Li₂Sn₅(100) surface in P4/mbm, 15.3 Å slab | DFT-LDA | N(E) within ~0.2 eV of E_F: 0.425 states/eV per atom
Ti₂GeSi₃(001) surface in P2/c, 8.6 Å slab | DFT (PBEsol) | N(E) within ~0.2 eV of E_F: 0.698 states/eV per atom
Ti2WSi6 in C2/m | DFT (PBE) | N(E) within ~0.2 eV of E_F: 0.387 states/eV per atom
TiNbO₄(010) surface in Cmmm, 6.8 Å slab | DFT (PBE) | N(E) within ~0.2 eV of E_F: 0.677 states/eV per atom